amorphous In-Ga-Zn-O (In:Ga:Zn = 3:1:1), O atom (bonded to 3 In and 1 Ga; 3.02 Å from the defect) at interstitial H (charge -1; as a hydroxyl; nearest metals Ga at 2.5 Å, In at 2.6 Å, In at 2.6 Å, Ga at 2.6 Å and In at 3.1 Å) by DFT (r2SCAN) (remark: not checked against measurements; a learned potential made the glass; metals trap two of the electrons, and in HSE06 such forms are almost never as stable as charge +1; without the cell's charged background, about 0.2 eV higher per unit of positive charge; with the core hole its sign may differ) => O 1s binding energy shift without final-state effects, relative to the O average in the defect-free film 0.57 eV, initial-state ΔBE(O 1s) vs. the same atom without the defect -0.06 eV
amorphous In-Ga-Zn-O (In:Ga:Zn = 3:2:1), O atom (bonded to 2 Ga and 1 Zn; 3.28 Å from the defect) at an O vacancy holding one H (charge -1; as H on metal; the missing O was bonded to 1 In, 2 Ga and 1 Zn; nearest metals Ga at 1.8 Å, In at 1.9 Å, Ga at 2.3 Å, Zn at 2.3 Å and Ga at 3.5 Å) by DFT (r2SCAN) (remark: not checked against measurements; a learned potential made the glass; metals trap two of the electrons, and in HSE06 such forms are almost never as stable as charge +1; without the cell's charged background, about 0.2 eV higher per unit of positive charge; with the core hole its sign may differ) => O 1s binding energy shift without final-state effects, relative to the O average in the defect-free film 0.58 eV, initial-state ΔBE(O 1s) vs. the same atom without the defect 0.11 eV
amorphous In-Ga-Zn-O (In:Ga:Zn = 2:1:3), O atom (bonded to 1 In, 1 Ga and 2 Zn; 3.11 Å from the defect) at interstitial H (charge -1; as H on metal; nearest metals Ga at 1.6 Å, In at 1.9 Å, Zn at 2.7 Å, Zn at 3.0 Å and Ga at 3.2 Å) by DFT (r2SCAN) (remark: not checked against measurements; a learned potential made the glass; usually not the lowest form at this charge; without the cell's charged background, about 0.2 eV higher per unit of positive charge; with the core hole its sign may differ) => O 1s binding energy shift without final-state effects, relative to the O average in the defect-free film 0.07 eV, initial-state ΔBE(O 1s) vs. the same atom without the defect -0.25 eV
amorphous Ga-Zn oxide (Ga:Zn = 2:1), O atom (bonded to 2 Ga and 1 Zn; 2.75 Å from the defect) (the higher in shift of 2 such) at an O vacancy (charge 0; the missing O was bonded to 3 Ga; nearest metals Ga at 1.4 Å, Ga at 1.6 Å, Ga at 2.0 Å, Zn at 3.4 Å and Ga at 3.5 Å) by DFT (r2SCAN) (remark: not checked against measurements; a learned potential made the glass; with the core hole its sign may differ) => O 1s binding energy shift without final-state effects, relative to the O average in the defect-free film -0.33 eV, initial-state ΔBE(O 1s) vs. the same atom without the defect -0.06 eV
amorphous In-Zn oxide (In:Zn = 1:5), O atom (neighbours Zn at 1.94 Å (which has 4 O), Zn at 2.04 Å (4 O), Zn at 2.05 Å (5 O), In at 2.06 Å (5 O)), defect-free, quenched sample 4 by DFT (r2SCAN) (remark: not checked against measurements; a learned potential made the glass) => O 1s binding energy shift without final-state effects, relative to the O average in the defect-free film 0.06 eV
amorphous ternary oxide containing indium and zinc in a mole ratio of 2 to 1, O atom (bonded to 3 In and 1 Zn; 3.06 Å from the defect) at an O vacancy holding two H (charge 0; as two H on metals; the missing O was bonded to 3 In and 1 Zn; nearest metals In at 2.0 Å, In at 2.1 Å, In at 2.4 Å, Zn at 2.7 Å and In at 3.3 Å) by DFT (r2SCAN) (remark: not checked against measurements; a learned potential made the glass; with the core hole its sign may differ) => O 1s binding energy shift without final-state effects, relative to the O average in the defect-free film -0.35 eV, initial-state ΔBE(O 1s) vs. the same atom without the defect -0.02 eV
amorphous ternary oxide containing gallium and zinc in a mole ratio of 5 to 1, O atom (bonded to 2 Ga and 1 Zn; 3.34 Å from the defect) at interstitial H (charge -1; as a hydroxyl; nearest metals Ga at 2.4 Å, Ga at 2.6 Å, Zn at 2.6 Å, Ga at 2.7 Å and Zn at 2.9 Å) by DFT (r2SCAN) (remark: not checked against measurements; a learned potential made the glass; metals trap two of the electrons; includes a lasting rearrangement of the glass; without the cell's charged background, about 0.2 eV higher per unit of positive charge; with the core hole its sign may differ) => O 1s binding energy shift without final-state effects, relative to the O average in the defect-free film 0.22 eV, initial-state ΔBE(O 1s) vs. the same atom without the defect 0.19 eV
amorphous ternary oxide containing gallium and zinc in a mole ratio of 1 to 1, O atom (bonded to 1 Ga and 3 Zn; 2.90 Å from the defect) at interstitial H (charge -1; as a hydroxyl; nearest metals Ga at 2.4 Å, Zn at 2.5 Å, Zn at 2.5 Å, Ga at 2.8 Å and Ga at 3.0 Å) by DFT (r2SCAN) (remark: not checked against measurements; a learned potential made the glass; metals trap two of the electrons; without the cell's charged background, about 0.2 eV higher per unit of positive charge; with the core hole its sign may differ) => O 1s binding energy shift without final-state effects, relative to the O average in the defect-free film 0.26 eV, initial-state ΔBE(O 1s) vs. the same atom without the defect 0.18 eV
amorphous In-Ga-Zn-O (In:Ga:Zn = 2:3:1), O atom (bonded to 2 Ga; to 2 In and 1 Ga without the defect; 1.82 Å from the defect) at an O vacancy (charge +2; the missing O was bonded to 2 Ga and 1 Zn; nearest metals Ga at 1.7 Å, Ga at 2.3 Å, Zn at 2.5 Å, Ga at 3.4 Å and Zn at 3.7 Å) by DFT (r2SCAN) (remark: not checked against measurements; a learned potential made the glass; includes a lasting rearrangement of the glass; without the cell's charged background, about 0.2 eV higher per unit of positive charge; with the core hole its sign may differ) => O 1s binding energy shift without final-state effects, relative to the O average in the defect-free film -0.08 eV, initial-state ΔBE(O 1s) vs. the same atom without the defect 0.09 eV
amorphous In-Ga-Zn-O (In:Ga:Zn = 2:1:2), O atom (bonded to 3 In and 1 Ga; 3.51 Å from the defect) at an O vacancy holding one H (charge +1; as H on metal; the missing O was bonded to 1 In, 1 Ga and 1 Zn; nearest metals Ga at 1.7 Å, In at 2.3 Å, Zn at 2.4 Å, In at 3.3 Å and Zn at 3.3 Å) by DFT (r2SCAN) (remark: not checked against measurements; a learned potential made the glass; without the cell's charged background, about 0.2 eV higher per unit of positive charge; with the core hole its sign may differ) => O 1s binding energy shift without final-state effects, relative to the O average in the defect-free film 0.19 eV, initial-state ΔBE(O 1s) vs. the same atom without the defect 0.18 eV
amorphous ternary oxide containing indium and gallium in a mole ratio of 1 to 5, O atom (bonded to 1 In and 2 Ga; 2.32 Å from the defect) at an O vacancy holding one H (charge +1; as H on metal; the missing O was bonded to 3 Ga; nearest metals Ga at 1.7 Å, Ga at 2.1 Å, Ga at 2.2 Å, Ga at 3.4 Å and Ga at 3.6 Å) by DFT (r2SCAN) (remark: not checked against measurements; a learned potential made the glass; the structure isn't a minimum in HSE06; without the cell's charged background, about 0.2 eV higher per unit of positive charge; with the core hole its sign may differ) => O 1s binding energy shift without final-state effects, relative to the O average in the defect-free film 0.08 eV, initial-state ΔBE(O 1s) vs. the same atom without the defect 0.50 eV
amorphous In-Ga-Zn oxide (In:Ga:Zn = 1:1:2), O atom (neighbours Zn at 1.86 Å (which has 3 O), Ga at 1.87 Å (4 O), Ga at 1.89 Å (4 O); 3.33 Å from the defect) at an O vacancy (charge +2; the missing O was bonded to 2 In and 1 Ga; nearest metals In at 2.3 Å, In at 2.3 Å, Ga at 3.2 Å, Ga at 3.3 Å and Ga at 3.3 Å) by DFT (r2SCAN) (remark: not checked against measurements; a learned potential made the glass; includes a lasting rearrangement of the glass; without the cell's charged background, about 0.2 eV higher per unit of positive charge; with the core hole its sign may differ) => O 1s binding energy shift without final-state effects, relative to the O average in the defect-free film 0.74 eV, initial-state ΔBE(O 1s) vs. the same atom without the defect 0.85 eV
amorphous In-Ga oxide (In:Ga = 1:2), O atom (bonded to 1 In and 2 Ga; to 2 In and 2 Ga without the defect; 2.13 Å from the defect) at an O vacancy (charge 0; the missing O was bonded to 1 In and 2 Ga; nearest metals In at 1.6 Å, Ga at 1.7 Å, Ga at 2.4 Å, Ga at 3.2 Å and Ga at 3.7 Å) by DFT (r2SCAN) (remark: not checked against measurements; a learned potential made the glass; with the core hole its sign may differ) => O 1s binding energy shift without final-state effects, relative to the O average in the defect-free film -0.17 eV, initial-state ΔBE(O 1s) vs. the same atom without the defect -0.08 eV
amorphous ternary oxide containing gallium and zinc in a mole ratio of 1 to 2, O atom (bonded to 3 Ga; 3.32 Å from the defect) at an O vacancy (charge 0; the missing O was bonded to 1 Ga and 3 Zn; nearest metals Zn at 1.7 Å, Zn at 1.8 Å, Zn at 1.9 Å, Ga at 3.0 Å and Zn at 3.2 Å) by DFT (r2SCAN) (remark: not checked against measurements; a learned potential made the glass; includes a lasting rearrangement of the glass; with the core hole its sign may differ) => O 1s binding energy shift without final-state effects, relative to the O average in the defect-free film 0.97 eV, initial-state ΔBE(O 1s) vs. the same atom without the defect 0.06 eV
Ga₂O₃ with an amorphous structure, O atom (bonded to 3 Ga; 3.99 Å from the defect) at an O vacancy holding one H (charge +1; as H on metal; the missing O was bonded to 3 Ga; nearest metals Ga at 1.7 Å, Ga at 1.9 Å, Ga at 2.3 Å, Ga at 3.0 Å and Ga at 3.7 Å) by DFT (r2SCAN) (remark: not checked against measurements; a learned potential made the glass; without the cell's charged background, about 0.2 eV higher per unit of positive charge; with the core hole its sign may differ) => O 1s binding energy shift without final-state effects, relative to the O average in the defect-free film -0.11 eV, initial-state ΔBE(O 1s) vs. the same atom without the defect 0.06 eV
amorphous ternary oxide containing indium and gallium in a mole ratio of 2 to 1, O atom (bonded to 4 In; 2.83 Å from the defect) at interstitial H (charge +1; as a hydroxyl; nearest metals In at 2.5 Å, In at 2.7 Å, Ga at 2.7 Å, In at 2.7 Å and In at 2.9 Å) by DFT (r2SCAN) (remark: not checked against measurements; a learned potential made the glass; without the cell's charged background, about 0.2 eV higher per unit of positive charge; with the core hole its sign may differ) => O 1s binding energy shift without final-state effects, relative to the O average in the defect-free film -0.26 eV, initial-state ΔBE(O 1s) vs. the same atom without the defect 0.11 eV
amorphous In-Ga-Zn-O (In:Ga:Zn = 1:1:4), O atom (bonded to 1 Ga and 2 Zn; 2.98 Å from the defect) at an O vacancy (charge 0; the missing O was bonded to 2 Ga and 2 Zn; nearest metals Ga at 1.5 Å, Ga at 1.6 Å, Zn at 2.5 Å, Zn at 2.8 Å and Zn at 3.3 Å) by DFT (r2SCAN) (remark: not checked against measurements; a learned potential made the glass; includes a lasting rearrangement of the glass; with the core hole its sign may differ) => O 1s binding energy shift without final-state effects, relative to the O average in the defect-free film 0.05 eV, initial-state ΔBE(O 1s) vs. the same atom without the defect -0.06 eV
amorphous In-Ga-Zn-O (In:Ga:Zn = 1:3:6), O atom (bonded to 1 Ga and 2 Zn; 3.70 Å from the defect) at interstitial H (charge +1; as a hydroxyl; nearest metals Zn at 2.2 Å, Zn at 2.4 Å, Ga at 2.4 Å, In at 2.7 Å and Zn at 2.8 Å) by DFT (r2SCAN) (remark: not checked against measurements; a learned potential made the glass; without the cell's charged background, about 0.2 eV higher per unit of positive charge; with the core hole its sign may differ) => O 1s binding energy shift without final-state effects, relative to the O average in the defect-free film -0.04 eV, initial-state ΔBE(O 1s) vs. the same atom without the defect 0.14 eV
amorphous In-Ga-Zn-O (In:Ga:Zn = 10:1:1), O atom (bonded to 3 In; 3.91 Å from the defect) at interstitial H (charge -1; as a hydroxyl; nearest metals Ga at 2.5 Å, In at 2.7 Å, In at 2.9 Å, In at 2.9 Å and In at 2.9 Å) by DFT (r2SCAN) (remark: not checked against measurements; a learned potential made the glass; metals trap two of the electrons, and in HSE06 such forms are almost never as stable as charge +1; without the cell's charged background, about 0.2 eV higher per unit of positive charge; with the core hole its sign may differ) => O 1s binding energy shift without final-state effects, relative to the O average in the defect-free film -0.92 eV, initial-state ΔBE(O 1s) vs. the same atom without the defect -0.12 eV
amorphous In-Zn oxide (In:Zn = 1:2), O atom (bonded to 1 In and 4 Zn; 3.13 Å from the defect) at an O vacancy (charge 0; the missing O was bonded to 2 In and 2 Zn; nearest metals Zn at 1.7 Å, In at 2.1 Å, In at 2.1 Å, Zn at 2.7 Å and Zn at 3.3 Å) by DFT (r2SCAN) (remark: not checked against measurements; a learned potential made the glass; it may ionize in a larger cell; with the core hole its sign may differ) => O 1s binding energy shift without final-state effects, relative to the O average in the defect-free film -0.10 eV, initial-state ΔBE(O 1s) vs. the same atom without the defect 0.00 eV
amorphous In-Ga-Zn-O (In:Ga:Zn = 1:4:1), O atom (bonded to 3 Ga; 2.80 Å from the defect) at an O vacancy (charge 0; the missing O was bonded to 1 In and 2 Ga; nearest metals Ga at 1.3 Å, In at 1.9 Å, Ga at 2.0 Å, Zn at 3.3 Å and Ga at 3.4 Å) by DFT (r2SCAN) (remark: not checked against measurements; a learned potential made the glass; with the core hole its sign may differ) => O 1s binding energy shift without final-state effects, relative to the O average in the defect-free film -0.40 eV, initial-state ΔBE(O 1s) vs. the same atom without the defect -0.19 eV
amorphous ternary oxide containing indium and zinc in a mole ratio of 5 to 1, O atom (bonded to 4 In; 2.69 Å from the defect) at an O vacancy holding one H (charge +1; as H on metal; the missing O was bonded to 4 In; nearest metals In at 2.1 Å, In at 2.2 Å, In at 2.2 Å, In at 2.4 Å and In at 3.8 Å) by DFT (r2SCAN) (remark: not checked against measurements; a learned potential made the glass; includes a lasting rearrangement of the glass; without the cell's charged background, about 0.2 eV higher per unit of positive charge; with the core hole its sign may differ) => O 1s binding energy shift without final-state effects, relative to the O average in the defect-free film 0.08 eV, initial-state ΔBE(O 1s) vs. the same atom without the defect 0.17 eV
amorphous ternary oxide containing indium and gallium in a mole ratio of 1 to 1, O atom (bonded to 2 In and 2 Ga; to 2 In and 1 Ga without the defect; 3.86 Å from the defect) at an O vacancy holding two H (charge +2; as one H on metal and a hydroxyl; the missing O was bonded to 3 Ga; nearest metals Ga at 1.9 Å, Ga at 2.0 Å, Ga at 2.4 Å, In at 3.3 Å and Ga at 3.3 Å) by DFT (r2SCAN) (remark: not checked against measurements; a learned potential made the glass; without the cell's charged background, about 0.2 eV higher per unit of positive charge; with the core hole its sign may differ) => O 1s binding energy shift without final-state effects, relative to the O average in the defect-free film -0.16 eV, initial-state ΔBE(O 1s) vs. the same atom without the defect 0.34 eV